First-principles data

RPBE ΔSCF on r2SCAN+rVV10 geometries run on clean C54-TiSi2(001), C atom (bonded to H and 2 C, and to Ti of the surface) of intact adsorbed HfCp(NMe2)3, 0.64 nm⁻² coverage (remark: its lab check passed, but had no case like this; the thin slab distorts; the surface is metastable, as it has a lower form; partly dissociated, with a bond stretched by over 18%) finished: EB(C 1s) (EF = 0, calibrated to one experimental line) = 284.19 eV
PBEsol ΔSCF on r2SCAN+rVV10 geometries run on hydroxylated monoclinic HfO2(001), with 7.6 bridging OH per nm², C atom (in C6H16HfN2; bonded to 3 H and C; one of 2 alike) of the adsorbed product of the step O-H* + O-Hf(NEtMe)3* → (O)2Hf(NEtMe)2* + HNEtMe (earlier: Hf(NEtMe)4 binds at O-H and loses NEtMe as HNEtMe), coverage 0.95 per nm² (remark: its lab check passed, but had no case like this; the product may have lower forms) finished: binding energy Eb of the carbon 1s level with respect to the vacuum level of the surface without adsorbates (calibrated to one measured line) = 289.49 eV
PBEsol ΔSCF on r2SCAN+rVV10 geometries run on OH/H-terminated Si(100)-(2×1) (one of each per dimer, all OH on the same side of the dimer row), C atom (bonded to 3 H and C; one of 3 alike) of intact adsorbed GaEt3, 0.85 nm⁻² coverage (remark: its lab check passed, but had no case like this) finished: binding energy Eb of the carbon 1s level with respect to the vacuum level of the surface without adsorbates (calibrated to one measured line) = 288.77 eV
PBEsol ΔSCF on r2SCAN+rVV10 geometries run on TaC(100) (clean surface), surface C atom (bonded to 6 Ta; 2.2 Å below the surface's top heavy atom; one of 13 alike) (remark: its lab check passed, but had no case like this) finished: EB(C 1s) (EF = 0, calibrated to one experimental line) = 283.65 eV, C 1s BE shift from the substrate signal = 0.23 eV
PBEsol ΔSCF on r2SCAN+rVV10 geometries run on (101) surface of α-cristobalite SiO2 with a single-silanol density of 4.9 nm⁻², C atom (in C5H14InO; bonded to 3 H and C; one of 2 alike) of reacted InMe2(OiPr) (turned into C5H14InO (with H from the slab, on O)), 0.61 nm⁻² coverage (remark: its lab check passed, but had no case like this; other products may be lower) finished: binding energy Eb of the carbon 1s level with respect to the vacuum level of the surface without adsorbates (calibrated to one measured line) = 290.65 eV
r2SCAN ΔSCF on r2SCAN+rVV10 geometries run on am-InGaZnO4 with a surface OH concentration of 6.9 per nm², C atom (in CH3; bonded to 3 H, and to Ga of the surface) of reacted AlMe3 (split into C2H6Al (on O) and CH3 (on Ga)), 0.86 nm⁻² coverage (remark: its lab check passed, but had no case like this; one small patch, and a learned potential made the glass; the surface is metastable, as it has a lower form; other products may be lower) finished: binding energy Eb of the carbon 1s level with respect to the vacuum level of the surface without adsorbates (calibrated to one measured line) = 288.50 eV
PBEsol ΔSCF on r2SCAN+rVV10 geometries run on Mo(110), with half a layer of O in threefold hollows (2×1), C atom (bonded to 3 H and N; C-N 1.48 Å; one of 5 alike) of intact adsorbed HfCp(NMe2)3, coverage 0.89 per nm² (remark: its lab check passed, but had no case like this; at best metastable, as a reacted form is lower) finished: EB(C 1s) (EF = 0, calibrated to one experimental line) = 285.10 eV
r2SCAN ΔSCF on r2SCAN+rVV10 geometries run on bare (010) surface of NiSi (space group Pnma, b < a and b < c), C atom (in CH3Zn; bonded to 3 H and Zn, and to Ni of the surface) of reacted ZnMe2 (split into CH3Zn (on Ni and Si) and CH3 (on Si)), 0.89 nm⁻² coverage (remark: its lab check passed, but had no case like this; the thin slab distorts; the surface is metastable, as it has a lower form; other products may be lower) finished: EB(C 1s) (EF = 0, calibrated to one experimental line) = 283.26 eV
r2SCAN ΔSCF on r2SCAN+rVV10 geometries run on O-precovered Ru(0001) (0.25 ML, hcp sites, 2×2), C atom (in C6H5S; bonded to 2 C and S, and to Ru of the surface) of reacted PhSH (split into C6H5S (on O and Ru) and H (on Ru)), 0.99 nm⁻² coverage (remark: its lab check passed, but had no case like this; other products may be lower) finished: EB(C 1s) (EF = 0, calibrated to one experimental line) = 284.20 eV
RPBE ΔSCF on r2SCAN+rVV10 geometries run on pristine copper (111) substrate, C atom (in C6H15InN; bonded to 3 H and N; one of 2 alike) of reacted (3-dimethylaminopropyl)dimethylindium (split into C6H15InN (on Cu) and CH3 (on Cu)), 1.14 nm⁻² coverage (remark: its lab check passed, but had no case like this; other products may be lower) finished: EB(C 1s) (EF = 0, calibrated to one experimental line) = 285.68 eV
r2SCAN ΔSCF on r2SCAN+rVV10 geometries run on pristine iridium (111) substrate, C atom (in C4O4W; bonded to O and W, and to Ir of the surface) of reacted W(CO)6 (split into C4O4W (on Ir) and 2 × CO (on Ir)), 0.98 nm⁻² coverage (remark: its lab check passed, but had no case like this; other products may be lower) finished: EB(C 1s) (EF = 0, calibrated to one experimental line) = 285.42 eV
RPBE ΔSCF on r2SCAN+rVV10 geometries run on bare NiAl(110), C atom (bonded to 3 H and N; one of 6 alike) of intact adsorbed SiH(NMe2)3, coverage 1.08 per nm² (remark: its lab check passed, but had no case like this; at best metastable, as a reacted form is lower; the hole is probably overscreened in this small cell) finished: EB(C 1s) (EF = 0, calibrated to one experimental line) = 286.21 eV
PBEsol ΔSCF on r2SCAN+rVV10 geometries run on Al2O3(0001) (α phase, clean surface), C atom (bonded to 3 H and C; C-C 1.48 Å) of intact adsorbed acetylacetone (enol), 0.73 nm⁻² coverage (remark: at best metastable, as a reacted form is lower) finished: binding energy Eb of the carbon 1s level with respect to the vacuum level of the surface without adsorbates (calibrated to one measured line) = 290.59 eV
HSE06 ΔSCF on r2SCAN+rVV10 geometries run on AlN(10-10) (clean surface), C atom (bonded to H and 2 O, and to N of the surface) of intact adsorbed HCOOH, 1.08 nm⁻² coverage (remark: its lab check passed, but had no case like this; at best metastable, as a reacted form is lower) finished: binding energy Eb of the carbon 1s level with respect to the vacuum level of the surface without adsorbates (calibrated to one measured line) = 292.67 eV
HSE06 ΔSCF on r2SCAN+rVV10 geometries run on bare MgO(100), C atom (in C5H7O2; bonded to H and 2 C) of reacted acetylacetone (enol) (split into C5H7O2 (on Mg) and H (on O)), coverage 0.71 per nm² (remark: other products may be lower) finished: binding energy Eb of the carbon 1s level with respect to the vacuum level of the surface without adsorbates (calibrated to one measured line) = 288.34 eV
HSE06 ΔSCF on r2SCAN+rVV10 geometries run on gaseous tetraethyltin (SnEt4), C atom (bonded to 3 H and C; one of 4 alike), molecule in vacuo finished: EB(C 1s) (E_vac = 0, calibrated to one experimental line) = 290.36 eV, C 1s binding energy shift relative to C bonded to 4 H in gas-phase CH4 = -0.48 eV
RPBE ΔSCF on r2SCAN+rVV10 geometries run on bare W(110), C atom (in C5H5; bonded to H and 2 C, and to W of the surface; C-C 1.47 to 1.48 Å, C-surface W 2.37 Å; one of 2 alike) of the adsorbed product of the step RuCp2 → Ru(C5H5)* + C5H5*, coverage 0.88 per nm² (remark: its lab check passed, but had no case like this; the product may have lower forms) finished: EB(C 1s) (EF = 0, calibrated to one experimental line) = 284.20 eV
r2SCAN ΔSCF on r2SCAN+rVV10 geometries run on gaseous butanethiol (BuSH), C atom (bonded to 3 H and C), molecule in vacuo finished: EB(C 1s) (E_vac = 0, calibrated to one experimental line) = 290.64 eV, C 1s binding energy shift relative to C bonded to 4 H in gas-phase CH4 = -0.20 eV, initial-state C 1s chemical shift referenced to C bonded to 4 H atoms in the free CH4 molecule = 0.37 eV, electronic relaxation part of the carbon 1s XPS shift, referenced to C attached to 4 H in CH4 vapour = -0.57 eV
PBEsol ΔSCF on r2SCAN+rVV10 geometries run on TiN(100) (clean surface), C atom (bonded to 2 N, and to Ti of the surface) of intact adsorbed 1,3-dimethylimidazol-2-ylidene, 0.86 nm⁻² coverage (remark: its lab check passed, but had no case like this; the hole is probably overscreened in this small cell) finished: EB(C 1s) (EF = 0, calibrated to one experimental line) = 285.90 eV
PBEsol ΔSCF on r2SCAN+rVV10 geometries run on gaseous bis(bis(trimethylsilyl)amido)germanium (Ge(hmds)2), C atom (bonded to 3 H and Si; one of 12 alike), molecule in vacuo finished: EB(C 1s) (E_vac = 0, calibrated to one experimental line) = 289.39 eV, C 1s binding energy shift relative to C bonded to 4 H in gas-phase CH4 = -1.45 eV
PBEsol ΔSCF on r2SCAN+rVV10 geometries run on amorphous Si3N4 bearing 4.3 NH2 groups and 4.3 NH groups per square nanometer, C atom (in C5HF6O2, which has no bond to the surface; bonded to H and 2 C) of reacted hexafluoroacetylacetone (enol) (split into C5HF6O2 (with no bond to the surface) and H (on N)), 0.86 nm⁻² coverage (remark: its lab check passed, but had no case like this; one small patch, and a learned potential made the glass; the surface is metastable, as it has a lower form; other products may be lower) finished: binding energy Eb of the carbon 1s level with respect to the vacuum level of the surface without adsorbates (calibrated to one measured line) = 288.47 eV
PBEsol ΔSCF on r2SCAN+rVV10 geometries run on bare RuAl(110), C atom (bonded to 3 H and C; C-C 1.53 Å; one of 2 alike) of intact adsorbed GaEt3, coverage 1.00 per nm² (remark: its lab check passed, but had no case like this; partly dissociated, with a bond stretched by over 18%; at best metastable, as a reacted form is lower) finished: EB(C 1s) (EF = 0, calibrated to one experimental line) = 284.55 eV
HSE06 ΔSCF on r2SCAN+rVV10 geometries run on gaseous tetrakis(dimethylamido)zirconium (Zr(NMe2)4), C atom (bonded to 3 H and N; one of 8 alike), molecule in vacuo (remark: its lab check passed, but lacked some of these elements) finished: EB(C 1s) (E_vac = 0, calibrated to one experimental line) = 290.84 eV, C 1s binding energy shift relative to C bonded to 4 H in gas-phase CH4 = 0.00 eV
PBEsol ΔSCF on r2SCAN+rVV10 geometries run on gaseous 2,4-dimethyl-1,3-pentadiene (Hdmpd), C atom (bonded to 3 C; the higher in binding energy of 2 such), isolated molecule finished: EB(C 1s) (E_vac = 0, calibrated to one experimental line) = 290.57 eV, C 1s binding energy shift relative to C bonded to 4 H in gas-phase CH4 = -0.27 eV
PBEsol ΔSCF on r2SCAN+rVV10 geometries run on GaAs(110) (clean surface), C atom (bonded to H and 2 C) of intact adsorbed acetylacetone (enol), 0.74 nm⁻² coverage (remark: its lab check passed, but had no case like this; less sure, as electrons probably drifted into a level that the hole pulls down) finished: binding energy Eb of the carbon 1s level with respect to the vacuum level of the surface without adsorbates (calibrated to one measured line) = 290.07 eV